{"compound": "Hf3Si3N8", "space_group": "#146", "method": "PET-OMat-S (machine-learned potential)", "ΔE_f [eV atom⁻¹]": -1.21}
{"compound": "K3ZnH5", "space_group": "#140", "system": "v(K)^0 (10-fold site), periodic cell with 36 atoms", "method": "DFT-PBE", "total spin moment m_s of the cell [Bohr magnetons]": 0.999, "maximum atom-resolved spin moment [Bohr magnetons]": 0.137}
{"compound": "C54 TiGe2(100)", "system": "3.8-Å-thick slab", "method": "DFT-PBEsol", "E_surf [J/m²]": 1.66}
{"compound": "L11 PtCu", "space_group": "#166", "system": "Zn(Pt), sublattice concentration 1/16", "method": "DFT-PBEsol", "substitution energy E_sub [eV]": -0.19}